DFT results

formula  symmetry  system  theory  remark  result
7-layer MoSe2 with AbA BcB CaC AbA BcB CaC AbA stacking  -  registry given bottom first, anions in caps  rev-vdW-DF2  not checked against measurements; sensitive to the choice of valence shells  interlayer adhesion energy per interface 22.61 meV Å⁻²
amorphous multicomponent oxide with In, Ga and Zn cations in a mole ratio of 1:1:4  -  metal atom (of those within 4 Å) whose 1s level changes most at interstitial H (charge +1)  r²SCAN  such values missed their lab check; a learned potential made the glass; some sites include a lasting rearrangement of the glass  site-averaged magnitude of the ⁶⁷Zn NMR quadrupolar coupling C_Q (14 such Zn sites) 24.4 MHz; ⁶⁷Zn C_Q magnitude (min of 14 Zn sites) 7.1 MHz; maximum magnitude of the ⁶⁷Zn quadrupolar coupling constant C_Q over 14 sites where that atom is Zn 56.7 MHz; SD (1σ) of abs(C_Q) for ⁶⁷Zn over 14 Zn sites 14.1 MHz; absolute ⁷¹Ga C_Q (mean of 4 sites where that metal is Ga) 14.7 MHz; ⁷¹Ga nuclear quadrupole coupling constant C_Q (smallest absolute value, 4 sites with Ga in that position) 7.6 MHz
amorphous In2O3 network  -  reaction In-O + H2S → In-SH + H-O of one molecule with one In-O bond, one 2.32 Å In–O bond selected for low product energy, attacked In with 5 O neighbours, leaving O with 4 In neighbours at 90°, 105° and 135° to the bond  r2SCAN+rVV10  this method missed its lab check on reaction energies; a learned potential made the glass; other bonds change too; the search is unsure in glasses with a metal; the molecule falls apart with no barrier; includes a lasting rearrangement of the glass  reaction free energy ΔG (T = 25 °C, p = 1 bar for each gas) 1.53 eV; reaction free energy ΔG (T = 400 °C, p = 1 bar for each gas) 2.21 eV; reaction free energy ΔG (T = 900 °C, p = 1 bar for each gas) 3.10 eV
Sc(MeCp)3 adsorbed on Al/Sc-terminated Al3Sc(111) precovered with 3.4 C2H5 per nm²  -  2.03 nm² cell  optB88-vdW//rev-vdW-DF2  the same calculation in rev-vdW-DF2 missed its lab check on clean surfaces; the surface itself rearranges; the layer rearranges into a higher form than its reference, and a lower one may exist  adsorption energy E_ads (negative = bound) -1.06 eV; ΔE_ads relative to the clean surface (positive = weaker adsorption) 0.64 eV
Ru(CH3CH(CH2)CH3)Cl3 on the mixed Al/Ru termination of RuAl(110)  -  -  optB88-vdW//rev-vdW-DF2  the same calculation in rev-vdW-DF2 missed its lab check  formation energy relative to Ru(s), CH4(g), HCl(g) and H2(g) -1.03 eV
ordered Mg0.75Cd0.25Te  P-43m  Ge_Te, alloy with ordered site occupancies  r2SCAN+rVV10 with HSE06 band edges  such peaks were too low in GaN  emission peak energy for radiative hole capture in charge state -1 1.02 eV
GaN (gallium nitride)  -  F_N-Mn_Ga associate, charge -1, spin 5/2, about C1 symmetry, nucleus: Mn with 3 N at 2.04 to 2.09 Å and 1 F at 2.09 Å, part of the defect and with the most spin  r2SCAN on HSE06 geometries  transition-metal guests' couplings missed their lab check; the orbital term is left out, and may be large  isotropic hyperfine constant a of ⁵⁵Mn -54.4 MHz; axial hyperfine constant b(⁵⁵Mn) (A∥ = A_iso + 2b) -3.14 MHz
H scission step SiH2OC(CH3)(CHC(CH3)(O))* → SiHOC(CH3)(CHC(CH3)(O))* + H* on the (100) facet of Ir  -  -  harmonic transition-state theory on rev-vdW-DF2  this method missed its lab check on barriers; the saddle is mainly another motion than the bond's breaking  log10 of the forward rate constant in s⁻¹ at 200 °C 10.9; log10 of the forward rate constant in s⁻¹ at 300 °C 11.3; log10 of the forward rate constant in s⁻¹ at 400 °C 11.6; log10 of the reverse reaction rate per site in s⁻¹ at unit coverages and 300 °C 0.6
an O vacancy with added 2 H near the interface of monoclinic HfO2(001) on amorphous SiO2  -  0.2 Å into the monoclinic HfO2 from interface 1  HISS  one site in one model; a metastable level in HSE06; includes a wider rearrangement of the stack; the same calculation in HSE06 missed its lab check  (+1/0) charge transition level above the VBM of monoclinic HfO2 2.99 eV
an O vacancy near the interface of orthorhombic Hf0.5Zr0.5O2(100) on amorphous Al2O3  -  5.9 Å into the orthorhombic Hf0.5Zr0.5O2 from interface 1, at a site bonded to 1 Hf + 2 Zr  HSE  one site in one model  total spin magnetization in charge state +1 1 Bohr magnetons; d_min(Hf-Zr) across the vacancy, q = +1 3.62 Å; max. Hirshfeld spin per atom (Zr, q = +1) 0.26 Bohr magnetons
second transition state in the aqueous cleavage of the Si-N bond of Si(CH3)2(NH2)-NHSiH3 (a cluster model of SiCN) by two HF  -  3 further explicit waters, etchant at 1 mol/L, its parts already together, associative path; at this point: 2 H transfers  B3LYP-D4/C-PCM  -  Si–N_LG distance (LG: leaving group) 1.808 Å; magnitude of the imaginary vibrational frequency 746 cm^-1
amorphous multicomponent oxide with In, Ga and Zn cations in a mole ratio of 5:1:6  -  O atom (neighbours Zn at 2.01 Å (which has 4 O), In at 2.09 Å (4 O), In at 2.24 Å (5 O), In at 2.28 Å (6 O); 2.61 Å from the defect) at an O vacancy (charge 0; the missing O was bonded to 3 In and 1 Zn; nearest metals Zn at 1.6 Å, In at 2.1 Å, In at 2.3 Å, In at 2.8 Å and In at 2.9 Å)  LAK with a full core hole on r2SCAN geometries  such values missed their lab check; a learned potential made the glass  O K-edge onset energy relative to that of the same atom in the defect-free cell -0.39 eV; shift in the center of gravity of the O K-edge absorption relative to the same atom without the defect -0.18 eV
α-cristobalite SiO2(101) with 4.9 single silanols per nm²  -  etch step (*O)2SiCl2 + Cl2(g) → (*O)SiCl3 + *OCl (Cl2 breaking the Si-O back bond; once the site has reacted with 1 HCl), 1.63 nm² cell  r2SCAN+rVV10  -  length of the new silicon–chlorine bond in the reaction product 2.02 Å; length of the new oxygen–chlorine bond in the reaction product 1.68 Å
diamond cubic Si  Fd-3m  Ga on Si's site next to Se on Si's site, charge 0, spin 1/2, about C3v symmetry, nucleus: Si with 3 Si at 2.34 Å and 1 Se at 2.49 Å, with the most spin, mean of 3 alike  HSE  probably depends on the cell's size; the isotropic part lacks core polarization  isotropic HFCC of ²⁹Si -25.5 MHz; ²⁹Si anisotropic HFCC A_aniso (A∥ = A_iso + 2A_aniso) -11.6 MHz
β-Si3N4(0001) with 6.0 NH2 and 6.0 NH per nm²  -  band of the N-H stretch of weakly hydrogen-bonded NH bonded to two Si (one mode per cell) at the reacting site before the step N-H* + N-HfCl3* → (N)2HfCl2* + HCl (earlier: HfCl4 binds at N-H and loses Cl as HCl), 1.5 nm² cell  r2SCAN+rVV10  such values missed their lab check in r2SCAN+rVV10  harmonic wavenumber 3493 cm^-1; vibrational wavenumber in the harmonic approximation with hydrogen exchanged for deuterium 2553 cm^-1
amorphous multicomponent oxide with In, Ga and Zn cations in a mole ratio of 10:1:1  -  In atom (bonded to 5 O; 3.94 Å from the defect) at an O vacancy (charge 0; the missing O was bonded to 4 In; nearest metals In at 1.8 Å, In at 2.0 Å, In at 2.4 Å, In at 2.7 Å and In at 3.9 Å)  LAK on r2SCAN geometries  such values missed their lab check, which had only other elements; a learned potential made the glass  C_Q(¹¹⁵In) -134 MHz
2H-WSe2  P63/mmc  Re on W's site next to interstitial H, 2H polytype, at the measured lattice, charge 0, C2v symmetry, local vibrational mode: the highest of 3, an asymmetric W-H-W stretch  r²SCAN  -  harmonic frequency shift on replacing the defect's hydrogen with deuterium -411.8 cm^-1; H/D wavenumber ratio in the harmonic approximation on deuteration of the defect 1.410
Ti2AlC  P63/mmc  interstitial Au diffusion  PBEsol on r2SCAN geometries  not checked against measurements  Em in the (001) plane 0.28 eV; upper limit on the migration energy for diffusion in all three dimensions 8.57 eV; formation energy of the highest transition state for Au migration, referenced to bulk Au 0.45 eV
the aqueous cleavage of the Si-C bond of SiF3-CH2OH (a cluster model of a low-k film, as made or after a plasma) by water  -  3 further explicit waters, in pure water, associative path  ωB97M-V/SMD//B3LYP-D4  this method missed its lab check  electronic energy ΔE of the prereaction complex referenced to the free reactants -28.0 kJ mol⁻¹; electronic energy of the first saddle point (Si–O bond making with H transfer) relative to the separated-reactant asymptote 2.3 kJ mol⁻¹; adduct-intermediate electronic energy measured from the reactants at infinite separation -54.2 kJ mol⁻¹; electronic energy of the second transition state relative to the separated reactants (Si-O forms, Si-C breaks and H transfer) 84.4 kJ/mol; electronic energy of the product complex relative to the isolated reactants -157.3 kJ mol⁻¹
amorphous multicomponent oxide with In, Ga and Zn cations in a mole ratio of 1:4:1  -  O atom (neighbours Ga at 1.84 Å (which has 4 O), Ga at 1.97 Å (3 O), In at 2.14 Å (6 O); 2.52 Å from the defect) at an O vacancy with one H 2.6 Å away (charge -1; as H on metal; the missing O was bonded to 1 In and 2 Ga; the metals nearest to the vacant site are Ga at 1.4 Å, In at 1.9 Å, Ga at 2.1 Å, Zn at 3.1 Å and Ga at 3.4 Å)  LAK ΔSCF on r2SCAN geometries  not checked against measurements; a learned potential made the glass; metals trap two of the electrons, and in HSE06 such forms are almost never as stable as charge +1; without the cell's charged background, about 0.2 eV higher per unit of positive charge  core-electron binding energy shift ΔCEBE of O 1s from the O mean in the defect-free film -0.29 eV
Mo2C (dimolybdenum carbide)  Pbcn  ζ-Fe2N type, a < c < b, tensile σ along [100] only, all other stress components zero  GGA-PBEsol  the same calculation in r2SCAN missed its lab check  ideal tensile strength (first maximum of the true stress) 26.6 GPa
amorphous multicomponent oxide with In, Ga and Zn cations in a mole ratio of 2:1:1  -  O atom (bonded to 2 In, 1 Ga and 1 Zn; 3.25 Å from the defect) at an O vacancy with one H 3.4 Å away (charge -1; as H on metal; the missing O was bonded to 3 In and 1 Zn; the metals nearest to the vacant site are Ga at 1.6 Å, In at 1.7 Å, In at 2.4 Å, Zn at 3.0 Å and In at 3.6 Å)  r²SCAN  such values missed their lab check; a learned potential made the glass; metals trap two of the electrons, and in HSE06 such forms are almost never as stable as charge +1  ¹⁷O quadrupolar coupling constant C_Q -3.71 MHz; quadrupole asymmetry parameter η 0.74
β-Ga2O3  C2/m  Hf on Ga's site next to Li on Ga's site, charge 0, spin 1/2, on the Ga site with 6 O at a mean 2.00 Å and the Ga site with 6 O at a mean 2.00 Å, about C1 symmetry, nucleus: O with 2 Ga at 1.90 to 2.06 Å and 1 Li at 2.13 Å, with the most spin  HSE  -  ¹⁷O A_iso -50.6 MHz; ¹⁷O dipolar hyperfine coupling T (A∥ = a_iso + 2T) -132 MHz; ¹⁷O quadrupolar coupling constant CQ -14.4 MHz; η 0.50; N↑ − N↓ in the atom's Voronoi cell 0.895 electrons; net s-electron spin within the atom's projector augmented-wave sphere 0.013 electrons
AuAl2 (purple plague)  Fm-3m  In diffusion by exchange with a vacancy, substituting for Al, as a complex with a vacant Al site  RPBE on r2SCAN geometries  not checked against measurements  solute–vacancy binding enthalpy at 0 K (positive when the pair is bound) 0.18 eV
amorphous multicomponent oxide with In, Ga and Zn cations in a mole ratio of 2:1:2  -  O atom (bonded to 1 In, 1 Ga and 1 Zn; to 2 In, 1 Ga and 1 Zn without the defect; 2.43 Å from the defect) at an O vacancy holding two H (charge +2; as one H on metal and a hydroxyl; the missing O was bonded to 2 In and 1 Zn; nearest metals In at 1.8 Å, Zn at 2.5 Å, Zn at 2.7 Å, In at 2.8 Å and Zn at 3.2 Å)  r²SCAN  not checked against measurements; a learned potential made the glass; the structure isn't a minimum in HSE06; includes a lasting rearrangement of the glass; without the cell's charged background, about 0.2 eV higher per unit of positive charge; with the core hole its sign may differ  initial-state O 1s core-level binding energy shift relative to the O average in the defect-free film -0.17 eV; initial-state O 1s core-level binding energy shift relative to the same atom in the defect-free structure -0.22 eV
BN (boron nitride)  F-43m  Fe_i, charge state -1, 1 unpaired electron, free-carrier scattering neglected  PBEsol (partly with r2SCAN force constants) + T-matrix and Boltzmann transport  the same calculation in r2SCAN missed its lab check on dopants that give free carriers; the defect's scattering is probably a little low; leaves out scattering by the defect's spin or reorientation; may not be converged in the phonon mesh; from a small supercell, whose images affect the defect strongly; sensitive to a small gap between the defect's levels  defect concentration at which κ_latt(300 K) is 10% below its defect-free value 1.9e+18 cm^-3; defect concentration at which κ_latt(300 K) is 50% below its defect-free value 2.3e+19 cm^-3
monolayer MoS2, after adsorbing 1.4 H per nm²  -  1.40 nm² cell  r2SCAN+rVV10  -  valence band edge of the slab, referenced to the vacuum level -5.32 eV; E_LUMO − E_vac of the slab -4.21 eV
interfacial diffusion of H at the Cu(111)/Ru(0001) coincidence interface  -  commensurate 13:12 supercell, rotated 16.1°, with Ru strained -2.7%/-2.7%  r²SCAN  this method missed its lab check; an idealized interface  segregation energy referenced to the solute's lowest-energy site in bulk Cu (negative values favor segregation) -0.34 eV
the reaction Si3H8* → SiH3SiHSiH3* + H* on Ni-terminated δ-Ni2Si(100) (axes b < a < c) precovered with 13.4 Si per nm²  -  1.05 nm² cell  harmonic transition-state theory on RPBE//rev-vdW-DF2  -  log₁₀ of the surface reaction probability per collision from the gas phase at 300 °C -11.2
GaP (gallium phosphide)  -  Au_Ga, charge -1, spin 1/2, about Cs symmetry, nucleus: P with 3 Ga at 2.33 to 2.35 Å and 1 Au at 2.42 Å, with the most spin  DD-PBE0 on HSE06 geometries  -  N↑ − N↓ in the atom's Voronoi cell 0.256 electrons
Si–H bond-breaking reaction of SiH2(OH)-H with HF in water  -  3 additional explicit water molecules, 1 M etchant, associative mechanism  PBE0-D3(BJ)/SMD//B3LYP-D4  this method missed its lab check  maximum Gibbs energy rise from the reactants or any minimum to a later transition state at 25 °C 56.4 kJ mol⁻¹; log₁₀(k_TST/s⁻¹) per bond (25 °C, [etchant] = 1 M) 2.9
amorphous multicomponent oxide with In, Ga and Zn cations in a mole ratio of 3:2:1  -  Ga atom (bonded to 5 O; 3.95 Å from the defect) at an O vacancy holding one H (charge -1; as H on metal; the missing O was bonded to 2 In and 1 Ga; nearest metals Ga at 1.7 Å, In at 1.8 Å, In at 2.2 Å, Ga at 3.1 Å and Ga at 3.4 Å)  HSE06 on r2SCAN geometries  such values missed their lab check; a learned potential made the glass; it may ionize in a larger cell; metals trap two of the electrons, and in HSE06 such forms are almost never as stable as charge +1  nuclear quadrupole coupling constant C_Q of ⁷¹Ga 18.4 MHz